HSE (33% exact exchange) defect energies in mass action run on GaSb, doped with 10^19.05 cm⁻³ Zn, grown at 450 °C with anion share 0.4 (remark: an upper limit) finished: log10(compensating charge concentration [cm^-3]) = 12
Our DFT code (r2SCAN) run on SnS:Na ([Na] = 10^18.85 cm⁻³, growth temperature 300 °C, anion share 1) (remark: an upper limit) finished: log10(compensating charge concentration [cm^-3]) = 12
Our DFT code (r2SCAN) run on Be-doped diamond (C) with a dopant concentration of 10^18.82 cm⁻³, annealed at 700 °C after growth at 1100 °C and a hydrogen pressure of 10^−1 bar (remark: hydrogen from H2 or its compound with the anion, whichever gives it the lower chemical potential; an upper limit) finished: log10(compensating charge concentration [cm^-3]) = 12
Our DFT code (r2SCAN) run on MoSe2:Ta ([Ta] = 10^20.6 cm⁻³, growth temperature 1100 °C, anion share 0.8) (remark: an upper limit) finished: log10(compensating charge concentration [cm^-3]) = 12
Our DFT code (r2SCAN) run on GaAs, doped with 10^17 cm⁻³ Zn, grown at 875 °C with anion share 0.45 (remark: an upper limit) finished: log10(compensating charge concentration [cm^-3]) = 12
VASP (PBEsol) run on SnO:K ([K] = 10^18.75 cm⁻³, growth temperature 300 °C, anion share 1) (remark: an upper limit) finished: log10(compensating charge concentration [cm^-3]) = 12
HSE (25% exact exchange in Si, 33% in Ge) defect energies with mass action run on germanium containing 10^19.75 aluminum atoms per cm³, grown in a 10^−1.5 bar hydrogen atmosphere at 675 °C and then heat-treated at 675 °C (remark: an upper limit) finished: log10(compensating charge concentration [cm^-3]) = 12
HSE (33% exact exchange) defect energies with PBEsol corrections in mass action run on GaAs:Cd (50% GaSb, [Cd] = 10^18.43 cm⁻³, growth temperature 500 °C, anion share 0.3) (remark: an upper limit) finished: log10(compensating charge concentration [cm^-3]) = 12